Computed values

bare wurtzite ZnO(10-10) surface, surface O atom (bonded to 3 Zn, and to Ge of the adsorbate; level with the adsorbate-free surface's top heavy atom) beside reacted GeH4 (split into GeH3 (on O) and H (on Zn)), coverage 0.75 × 10¹⁴ cm⁻²; r²SCAN+rVV10 (remark: other products may be lower); shortest bond length O-Zn 2.01 Å; longest bond length O-Zn 2.20 Å; bond length O-Ge (to the adsorbate) 1.80 Å
bare hexagonal La2O3(0001), C atom (bonded to O and 2 C) of intact adsorbed hexafluoroacetylacetone (enol), coverage 0.83 per nm²; HSE06 ΔSCF on r²SCAN+rVV10 geometries (remark: its lab check passed, but had no case like this; a little less sure, as it converged slowly); core-level C 1s binding energy (from the vacuum level of the adsorbate-free surface, calibrated to one measured line) 291.80 eV
reaction Al(CH3CH(CH2)CH3)(hfac)* → Al(CH3CH(CH2)CH3)* + hfac* on Al/Cu-terminated θ-CuAl2(101), hfac: hexafluoroacetylacetonate; harmonic transition-state theory on RPBE//rev-vdW-DF2 (remark: the surface itself rearranges; the saddle has no imaginary mode on a rigid slab); log10 of the backward rate constant in s⁻¹ (300 °C, per site at unit coverages) 11.1
(101) surface of α-cristobalite SiO2 with a single-silanol density of 4.9 nm⁻², Al atom (bonded to 2 C and 2 Cl) of intact adsorbed [AlMe2Cl]2, coverage 0.61 × 10¹⁴ cm⁻²; HSE06 ΔSCF on r²SCAN+rVV10 geometries (remark: its lab check passed, but had no case like this; partly dissociated, with a bond stretched by over 18%; its calibration, in a metal, may not carry over); core-level Al 2p3/2 binding energy (from the vacuum level of the adsorbate-free surface, calibrated to one measured line) 79.19 eV
polar orthorhombic (Pca21) Hf0.5Zr0.5O2 with La on 12.5% of the cation sites and compensating vacancies on 3.12% of the O sites, (001) film at +2% biaxial strain, one quasi-random Hf14Zr14La4O62 cell, uniform polarization reversal with oxygen crossing the cation planes, through Pbcm; r²SCAN+rVV10 (remark: not checked against measurements; the polar phase is strongly distorted; includes an atom's hop to another site); switching barrier 168.0 meV per formula unit; energy of the reversed state relative to the start, with the dopants left in place 48.7 meV per formula unit; spontaneous polarization (half the charge switched along c) 77.0 μC/cm²
gaseous GaF(NH2), name: amidofluorogallium; binary-encounter-Bethe (BEB) theory on G0W0 levels//ωB97X-D3(BJ) (remark: not checked against measurements); total electron-impact ionization cross section at 70 eV 6.89 Å²; total electron-impact ionization cross section at 100 eV 7.00 Å²; total electron-impact ionization cross section at 200 eV 6.10 Å²; total electron-impact ionization cross section at 500 eV 4.00 Å²; total electron-impact ionization cross section at 1000 eV 2.58 Å²
an adlayer of atomic N on Rh(100), 1.16 nm² cell; rev-vdW-DF2 (remark: the surface itself rearranges; at best metastable in rev-vdW-DF2; may be far too high, as forms that rebuild the surface were set aside); work function (15.5 per nm²) 6.25 eV; mean Bader charge per adsorbate (15.5 per nm²) -0.68 e
one Si atom on a suspended h-BN monolayer with a V_B whose 3 rim atoms are O-substituted; RPBE-D3(0) on r²SCAN+rVV10 geometries (remark: barely checked against measurements); binding energy (at its deepest site, against the free atom, positive if bound) 0.91 eV; energy relative to an adatom on the pristine sheet (at its deepest site) -0.25 eV
zinc-blende InP, H_i-H_i, D_2d configuration, defect charge 0; DFT (r2SCAN); bond length H-H (at the defect, 64-site cell, one k-point) 0.748 Å; net spin moment 0 μB
monoclinic (P21/c) Hf0.5Zr0.5O2 with N on 3.12% of the anion sites and F on 3.12% of the anion sites, stress-free, one quasi-random Hf16Zr16O60N2F2 cell; r²SCAN+rVV10; effective coordination number of Hf 6.7; mean bond length of Hf 2.129 Å; effective coordination number of Zr 6.7; mean bond length of Zr 2.144 Å; effective coordination number of O 3.4; mean bond length of O 2.135 Å
(Al, P)-codoped t-Hf0.5Zr0.5O2 (P42/nmc) with dopants on 3.12% and 3.12% of cation sites, respectively, zero pressure, one Hf15Zr15AlPO64 SQS; DFT (r2SCAN) (remark: the same calculation in r2SCAN+rVV10 missed its lab check; the tetragonal cell is distorted, and is tetragonal only on average; the cell is held, and may deform if free); mean static permittivity (at fixed strain) 41.3; lowest principal static permittivity (at fixed strain) 21.4; middle principal static permittivity (at fixed strain) 47.2; highest principal static permittivity (at fixed strain) 55.3
amorphous In-Ga-Zn oxide (In:Ga:Zn = 2:1:2), O atom (bonded to 3 In; 1.64 Å from the defect) at interstitial H (charge -1; as a hydroxyl; nearest metals Zn at 2.4 Å, Zn at 2.5 Å, In at 2.7 Å, In at 2.9 Å and In at 3.0 Å); DFT (r2SCAN) (remark: such values missed their lab check; a learned potential made the glass; it may ionize in a larger cell; metals trap two of the electrons, and in HSE06 such forms are almost never as stable as charge +1; includes a lasting rearrangement of the glass); quadrupole coupling C_Q of ¹⁷O 3.69 MHz; field-gradient asymmetry η 0.43
a 5-atom Mg cluster on monolayer 1T-PtSe2, lowest form found, unreacted with the surface; DFT (PBEsol) (remark: the same calculation in r2SCAN+rVV10 missed its lab check; rests on an intact structure that is metastable against reacting with the surface; the flat form isn't level); binding energy per atom against isolated adatoms (positive if bound) 0.18 eV; energy to detach one atom as an isolated adatom 0.36 eV; energy per atom relative to the bulk metal 0.57 eV; binding energy per atom against free atoms (positive if bound) 1.14 eV; energy to split into adsorbed clusters of 3 and 2 atoms 0.63 eV
adsorbed HF on tetragonal WSi2(112) (Si termination, 16.9 F/nm² preadsorbed), supercell area of 1.24 nm²; rev-vdW-DF2 (remark: the surface itself rearranges; the layer has a lower arrangement that the search missed; may include a further rebuilding of the surface); net Bader charge on the adsorbate 0.00 e; work function change on adsorption 0.04 eV; highest harmonic wavenumber of the adsorbate 3858 cm-1
diamond cubic Si (space group Fd-3m), Au_Si-Bi_Si, global-minimum configuration found for each charge state; DD-r²SCAN (remark: the spin is unsure); relaxation volume (charge +1, Fermi level at the valence band top) 18.8 Å³; relaxation volume (charge +1, Fermi level at the conduction band bottom) 16.1 Å³; slope of the formation energy with tensile biaxial strain in the (001) plane (charge +1, Fermi level at the valence band top, minimum over orientations) -194 meV/%; slope of the formation energy with tensile biaxial strain in the (001) plane (charge +1, Fermi level at the valence band top, maximum over orientations) -53 meV/%; slope of the formation energy with tensile strain under uniaxial stress along [110] (charge +1, Fermi level at the valence band top, minimum over orientations) -107 meV/%; slope of the formation energy with tensile strain under uniaxial stress along [110] (charge +1, Fermi level at the valence band top, maximum over orientations) 24 meV/%
amorphous In-Ga-Zn oxide (In:Ga:Zn = 3:2:1), Ga atom (neighbours O at 1.80, 1.82, 1.88 and 1.95 Å; nearest metal In at 2.98 Å; 2.46 Å from the defect) at interstitial H (charge +1; as a hydroxyl; nearest metals Ga at 2.5 Å, In at 2.6 Å, In at 2.7 Å, In at 2.8 Å and In at 2.8 Å); r²SCAN ΔSCF (remark: not checked against measurements; a learned potential made the glass; without the cell's charged background, about 0.2 eV higher per unit of positive charge); core-level Ga 2p binding-energy shift (relative to its element's mean in the defect-free film) 0.36 eV
indium gallium oxide (amorphous, 1 In per 1 Ga), O atom (bonded to 1 In and 3 Ga; 3.38 Å from the defect) at an O vacancy holding two H (charge 0; as two H on metals; the missing O was bonded to 3 In and 1 Ga; nearest metals In at 1.9 Å, In at 2.1 Å, Ga at 2.4 Å, In at 2.5 Å and In at 3.9 Å); LAK on r²SCAN geometries (remark: such values missed their lab check; a learned potential made the glass); quadrupole coupling C_Q of ¹⁷O 3.29 MHz
Cl-covered monoclinic HfO2(-111), 9.2 Cl atoms/nm², ligand transfer Cl* + HBr → Br* + HCl, which hands Br to a top Hf atom (originally bonded to 4 O and 3 Cl), 1.31 nm² supercell; rev-vdW-DF2//r²SCAN+rVV10 (remark: not checked against measurements; a far lower form of the product probably exists; includes the strain of a crowded layer); reaction energy (from the separated reactants to the separated products) 0.06 eV; reaction energy (from the separated reactants to the adsorbed products, before desorption) -0.16 eV; desorption energy of the gaseous product 0.22 eV
Mo (space group Im-3m), ordered substitutional alloy with Al occupying 1/16 of the Mo sites, Mo15Al (Pm-3m), neutral cell, [100] uniaxial tension with lateral and shear stresses relaxed; DFT (r2SCAN); true tensile stress (at 1% tensile strain) 3.52 GPa; true tensile stress (at 2.5% tensile strain) 8.42 GPa; true tensile stress (at 5% tensile strain) 15.5 GPa; true tensile stress (at 7.5% tensile strain) 21.1 GPa; true tensile stress (at 10% tensile strain) 25.2 GPa; true tensile stress (at 12.5% tensile strain) 27.1 GPa
gallium zinc oxide (amorphous, 1 Ga per 2 Zn), O atom (bonded to 1 Ga and 3 Zn; 2.91 Å from the defect) at an O vacancy with one H 2.1 Å away (charge +1; as H on metal; the missing O was bonded to 3 Ga; the metals nearest to the vacant site are Ga at 1.9 Å, Ga at 2.2 Å, Ga at 2.4 Å, Zn at 2.6 Å and Zn at 2.7 Å); DFT (r2SCAN) (remark: such values missed their lab check; a learned potential made the glass); quadrupole coupling C_Q of ¹⁷O -3.09 MHz; field-gradient asymmetry η 0.80
bare Pnma-NiSi(010) (shortest cell edge along b), Cl atom (in Cl4W; bonded to W, and to Ni of the surface; Cl-W 2.31 Å, Cl-surface Ni 2.29 Å) of reacted WCl5 (split into Cl4W (on Ni and Si) and Cl (on Si)), coverage 0.89 × 10¹⁴ cm⁻²; PBEsol ΔSCF on r²SCAN+rVV10 geometries (remark: its lab check passed, but had no case like this; the thin slab distorts; the surface is metastable, as it has a lower form; other products may be lower); core-level Cl 2p3/2 binding energy (from the Fermi level, calibrated to one measured line) 199.17 eV
monoclinic (P21/c) Hf0.5Zr0.5O2 with Mg on 6.25% of the cation sites and Ta on 12.5% of the cation sites, stress-free, one quasi-random Hf13Zr13Ta4Mg2O64 cell; r²SCAN+rVV10; monoclinic angle 99.2 degrees; volume per cation site 34.11 Å³
bare Co(0001), surface Co atom (bonded to 9 Co, and to Cl of the adsorbate; level with the adsorbate-free surface's top heavy atom; one of 9 alike) beside the adsorbed product of the step MoCl3* → MoCl2* + Cl* (earlier: MoCl5 dissociates at its bond to Cl, then the fragment gives Cl to the face), coverage 1.19 per nm²; RPBE ΔSCF on r²SCAN+rVV10 geometries (remark: its lab check passed, but had no case like this; the product may have lower forms; about the mean of a spin-split line); core-level Co 2p3/2 binding-energy shift (relative to the substrate's own line) -0.24 eV
initially bare diamond(100), with symmetric dimers (2×1), then modified (added F: 2.0 per nm²), recoil ejection of F from the surface, outermost F atom with 1 F-C bond to the surface, recoil along the outward surface normal, 1.01 nm² cell, 0 K; DFT (r2SCAN); length of its F-C bond to the surface (before the kick) 1.38 Å; Bader charge of the kicked F (before the kick) -0.66 e
Pca2₁ ZrO2 with 18.8% Tb on cation sites, compensated by vacancies on 4.69% of O sites, fully relaxed (zero stress), one Zr26Tb6O61 SQS realization, single ferroelectric domain, Voigt axes 1 ∥ long lattice vector and 3 ∥ P counted from fluorite; DFT (r2SCAN) (remark: not checked against measurements; the polar phase is strongly distorted; a more distorted form of the stress-free polar phase is lower); elastic constant C44 64 GPa; elastic constant C55 53 GPa; elastic constant C66 72 GPa
[Fe(CH2N5)(CH3N5)(OH)2(H2O)2] in aqueous solution, octahedral, sextet, ligand bound by 2 ring N, protonated at ring N; ligand, in any protonation state: 5-aminotetrazolate; B3LYP-D4/C-PCM with no outer waters; shortest bond length from Fe to the ligand's ring N 2.113 Å; longest bond length from Fe to the ligand's ring N 2.154 Å; shortest bond length from Fe to hydroxide 1.890 Å; longest bond length from Fe to hydroxide 1.906 Å; shortest bond length from Fe to water 2.223 Å; longest bond length from Fe to water 2.280 Å
gas-phase reaction TiH(CH3)Cl2 + H2 → TiH2(CH3)Cl + HCl; collision-limit rate theory on ωB97M-V//ωB97X-D3(BJ) (remark: this method missed its lab check on rates; no saddle was found, and the real rate may be far lower); log10 of an upper bound on the reaction probability per collision (100 °C, high-pressure limit) -25.4; log10 of an upper bound on the reaction probability per collision (200 °C, high-pressure limit) -19.9; log10 of an upper bound on the reaction probability per collision (300 °C, high-pressure limit) -16.3; log10 of an upper bound on the reaction probability per collision (400 °C, high-pressure limit) -13.8
one Se atom on free-standing monolayer h-BN with a 21.8° tilt boundary of pentagons and heptagons, with N-N bonds, the relaxed defect's two sides differ, and one is called the upper, at the transition state for passing through; r²SCAN+rVV10 (remark: bonds of the sheet break open); harmonic wavenumber of the guest with the sheet held still (highest mode) 406 cm-1; harmonic wavenumber of the guest with the sheet held still (2nd highest mode) 283 cm-1; harmonic wavenumber of the guest with the sheet held still (3rd highest mode, negative if imaginary) -161 cm-1
breaking of the Hf-O bond in a cluster model of HfO2, Hf(OH)F2-OHf(OH)3, on reaction with H3PO4 in the aqueous phase, extra explicit H2O: 3, etchant: 1 mol/L, path: alternative to lowest found, mechanism: metal binds incoming group first; LC-ωPBE-D3(BJ)/SMD//B3LYP-D4 (remark: this method missed its lab check; the metal has fewer neighbors than in many solids, so may react far more easily than its film; the metal may hold too few waters; ωB97M-V's barriers on metals are below measured ones; forms with a further bridge, which can be much lower, were left out); Gibbs energy barrier at 25 °C (largest rise from the reactants or any minimum reached first) 59.1 kJ/mol
Sn_1 on monolayer WS2, prior to any reaction with the substrate; HSE06+D3(BJ)//r²SCAN+rVV10 (remark: the same calculation in r2SCAN+rVV10 missed its lab check); binding energy against the free atom (positive if bound) 1.21 eV
V_O defect in amorphous In-Sn oxide, In/Sn = 5/1, E_F at the CBM, referenced to ½O2; DD-PBE0 (remark: a learned potential made the glass; not checked against measurements); standard deviation over sites of the formation energy (charge +2) 0.68 eV
OH2 on S's site in free-standing monolayer 2H-MoS2; r²SCAN+rVV10 (remark: the same atoms are lower as another defect; not checked against measurements); formation energy when neutral (from O2 gas, H2 gas and α-S) 0.40 eV